Simulation summary

[PET-OMat-S (machine-learned potential)] Mo₄Ta₂C₃ (C2/m, No. 12), C2/m configuration, 44% heteroatomic pairs: ΔE relative to the C2/m ordered structure (50% unlike pairs) = 20.52 meV atom⁻¹